First-principles data

- H interstitial in a Ti₃AlC(001)/amorphous HfO₂/Ti₃AlC(001) stack, within the electrode, d = 4.0 Å from interface 1, 7.2×10¹³ cm^-2: LAK (remark: one site in one model; only its sign was checked against measurements) shift of the electron barrier (positive if the effective work function rises) 0.03 eV
- interstitial H atom in a stack of amorphous Al₂O₃ between two Mo(110) electrodes, with 6.2 excess O atoms per nm², within the electrode, d = 3.3 Å from interface 1, 8.9×10¹³ cm^-2: LAK (remark: one site in one model; only its sign was checked against measurements) shift of the electron barrier (positive if the effective work function rises) -0.03 eV
- F interstitial in a TiN(001)/monoclinic HfO₂(010)/TiN(001) stack, within the electrode, d = 2.3 Å from interface 1, 9.4×10¹³ cm^-2: PBEsol (remark: one site in one model; the defect moves or rebonds away from this site; only its sign was checked against measurements) shift of the electron barrier (positive if the effective work function rises) -0.02 eV
- C_O in the TaN(001)/a-Al₂O₃/TaN(001) stack with 4.8 excess O per nm², 2.1 Å from the outermost atomic plane of the electrode at interface 1, coordinated by 2 Al and 1 Ta, 8.0×10¹³ cm⁻²: LAK (remark: one site in one model; only its sign was checked against measurements) shift of the electron barrier (positive if the effective work function rises) 0.15 eV
- Al on Ta's site in a stack of monoclinic HfO2(001) between TaC(001) electrodes, in the electrode's outer plane at interface 1, at a site bonded to 5 C + 1 O, 7.5×10¹³ per cm²: r2SCAN (remark: one site in one model; includes another atom's leaving its site; another form of the defect shifts it differently; only its sign was checked against measurements) shift of the electron barrier (positive if the effective work function rises) 0.23 eV
- F_O in the TiN(001)/a-ZrO₂/TiN(001) stack, 2.0 Å from the outermost atomic plane of the electrode at interface 1, coordinated by 1 Ti and 3 Zr, 8.6×10¹³ cm⁻²: PBEsol (remark: one site in one model; includes another atom's leaving its site; includes a wider rearrangement of the stack; the oxide holds a little charge at the Fermi level; only its sign was checked against measurements) shift of the electron barrier (positive if the effective work function rises) -0.10 eV
- an O vacancy in a stack of amorphous HfO2 between TaN(001) electrodes with 4.8 more O per nm², 3.8 Å from the electrode's outer plane at interface 2, in the amorphous HfO2, at a site bonded to 3 Hf, 8.0×10¹³ per cm²: r2SCAN (remark: one site in one model; includes a wider rearrangement of the stack; only its sign was checked against measurements) shift of the electron barrier (positive if the effective work function rises) -0.22 eV
- Cl on O's site in a stack of monoclinic HfO2(010) between Pt(111) electrodes, 2.1 Å from the electrode's outer plane at interface 1, at a site bonded to 2 Hf + 1 Pt, 9.4×10¹³ per cm²: LAK (remark: one site in one model; run without spin; only its sign was checked against measurements) shift of the electron barrier (positive if the effective work function rises) -0.24 eV
- substitutional N on the O site in the W(110)/m-HfO₂(010)/W(110) metal–insulator–metal stack, 1.5 Å from the outermost atomic plane of the electrode at interface 1, coordinated by 1 Hf and 2 W, 9.4×10¹³ cm⁻²: LAK (remark: one site in one model; the defect moves or rebonds away from this site; includes a wider rearrangement of the stack; only its sign was checked against measurements) shift of the electron barrier (positive if the effective work function rises) 0.08 eV
- Ti_Al in the TiN(001)/a-Al₂O₃/TiN(001) stack with 5.2 excess O per nm², 2.2 Å from the outermost atomic plane of the electrode at interface 1, coordinated by 1 N and 5 O, 8.6×10¹³ cm⁻²: LAK (remark: one site in one model; only its sign was checked against measurements) shift of the electron barrier (positive if the effective work function rises) -0.20 eV
- substitutional N at the O site in orthorhombic Hf₀.₅Zr₀.₅O₂ between TiN(111) electrodes with an excess of 5.6 O per nm², in orthorhombic Hf₀.₅Zr₀.₅O₂, 4.0 Å from the outermost electrode plane at interface 1, site coordinated by 2 Hf and 1 Zr, 6.3×10¹³ cm⁻²: HSE06 (remark: one site in one model; run without spin; only its sign was checked against measurements) shift of the electron barrier (positive if the effective work function rises) 0.22 eV
- interstitial N atom in a stack of amorphous Al₂O₃ between two W(110) electrodes, with 6.2 excess O atoms per nm², d = 1.3 Å from the electrode's outermost plane, interface 1, 8.8×10¹³ cm^-2: PBEsol (remark: one site in one model; the defect moves or rebonds away from this site; includes a wider rearrangement of the stack; another form of the defect shifts it differently; only its sign was checked against measurements) shift of the electron barrier (positive if the effective work function rises) 0.13 eV
- O-vacancy defect in a sandwich of Pt(111), amorphous ZrO₂ and Pt(111), site in the amorphous ZrO₂ film with 3 Zr bonds, 3.9 Å from the electrode's outermost plane at interface 1, 9.9×10¹³ cm⁻²: HSE06 (remark: one site in one model; includes another atom's leaving its site; includes a wider rearrangement of the stack; run without spin; only its sign was checked against measurements) shift of the electron barrier (positive if the effective work function rises) -0.66 eV
- Y_Hf in an MIM capacitor (monoclinic HfO₂(010) dielectric, Mo(110) electrodes, 5.6 extra O/nm²), within the monoclinic HfO₂ layer, d = 3.0 Å from the electrode's outermost plane, interface 1, 7 O neighbours, 9.4×10¹³ cm^-2: r2SCAN (remark: one site in one model; includes another atom's leaving its site; another form of the defect shifts it differently; only its sign was checked against measurements) shift of the electron barrier (positive if the effective work function rises) 0.05 eV
- C-for-O substitution in the amorphous HfO₂ layer of an Ru(0001)-electrode stack, 1.3 Å from the outermost atomic plane of the electrode at interface 1, coordinated by 3 Hf and 1 Ru, 10.5×10¹³ cm⁻²: r2SCAN (remark: one site in one model; the defect moves or rebonds away from this site; includes another atom's leaving its site; includes a wider rearrangement of the stack; only its sign was checked against measurements) shift of the electron barrier (positive if the effective work function rises) 0.12 eV
- interstitial H atom in a symmetric Pt(111)/amorphous Al₂O₃/Pt(111) structure, d = 1.1 Å from the electrode's outermost plane, interface 1, 9.9×10¹³ cm^-2: LAK (remark: one site in one model; run without spin; only its sign was checked against measurements) shift of the electron barrier (positive if the effective work function rises) -0.01 eV
- interstitial Cl atom in a stack of amorphous SiO₂ between two Ru(0001) electrodes, with 1.1 excess O atoms per nm², d = 1.9 Å from the electrode's outermost plane, interface 1, 10.5×10¹³ cm^-2: PBEsol (remark: one site in one model; only its sign was checked against measurements) shift of the electron barrier (positive if the effective work function rises) -0.07 eV
- interstitial O in a stack of orthorhombic Hf0.5Zr0.5O2 between W(001) electrodes with 6.0 more O per nm², 3.0 Å inside the electrode from interface 1, 7.5×10¹³ per cm²: r2SCAN (remark: one site in one model; includes a wider rearrangement of the stack; only its sign was checked against measurements) shift of the electron barrier (positive if the effective work function rises) -0.01 eV